CsSeO2F [P21/m]; the Bethe-Salpeter equation (on r2SCAN's bands); total oscillator strength of the first bright exciton 0.36 per nm³; height of the lowest singlet exciton above the lowest triplet 817.3 meV; best-polarised oscillator strength of the first bright exciton 1.1 per nm³; binding energy of the lowest singlet exciton by the Bethe-Salpeter equation 2.354 eV; height of the first bright exciton above the lowest singlet 0.000 meV
NaO8Pa3 [C2/m, monoclinic]; r2SCAN+rVV10; static permittivity 22.7
Lu4S5 [I4/m]; DFT (PBEsol); net moment 0.00 μB/atom
BrCdCl [P3m1, trigonal]; rev-vdW-DF2; energy of formation -1.05 eV/atom
lead thiocyanate (Pb(SCN)2) [C2/c, monoclinic]; hybrid DFT (HSE06); calculated least direct gap 3.56 eV
β-indium(III) selenide; DFT (r2SCAN); electronic permittivity 10.21; vs experimental value: In2Se3 (phase not stated): electronic permittivity = 9.53
Li2HgGeSe4 [I-42m]; hybrid DFT (HSE06); calculated least direct gap 1.91 eV; density 5.08 g/cm³; energy above competing phases -2 meV/atom; vs experimental value: Li2HgGeSe4 (orthorhombic, Pmn21): band gap = 2.27 eV, density = 5.119 g/cm³ (calculated from X-ray cell)
AgCaMg2 [Cmcm, orthorhombic]; DFT (PBEsol); net moment 0.00 μB/atom
Ba(ClO4)2 [Fddd]; DFT (r2SCAN); electronic permittivity 2.34; lowest optical vibration -60 cm⁻¹; highest vibration at Γ, with the longitudinal shift 1226 cm⁻¹
CsTe3Tl [Imm2, orthorhombic]; hybrid DFT (HSE06); calculated least direct gap 1.49 eV
cesium dithionate (Cs2S2O6) [P63mc, hexagonal]; hybrid DFT (HSE06); calculated least direct gap 7.05 eV
PtSSi [Pmn21, orthorhombic]; hybrid DFT (HSE06); calculated least direct gap 2.32 eV
NiAs-type cobalt monoantimonide; DFT (PBEsol); density 9.25 g/cm³; states at Fermi level 0.62 per eV per atom; vs experimental value: density = 8.8 g/cm³
lanthanum fluoride (LaF3) [R-3c, rhombohedral]; r2SCAN+rVV10 (remark: without LO-TO splitting); top optical phonon 440 cm-1
chromium trioxide (CrO3) [Cmcm, orthorhombic]; the Bethe-Salpeter equation (on r2SCAN's bands); binding energy of the lowest singlet exciton by the Bethe-Salpeter equation 1.279 eV; height of the first bright exciton above the lowest singlet 531 meV; total oscillator strength of the first bright exciton 2.56 per nm³; height of the lowest singlet exciton above the lowest triplet 457.0 meV
I6NaRb2Tl [Fm-3m, cubic]; r2SCAN+rVV10; energy of formation -1.05 eV/atom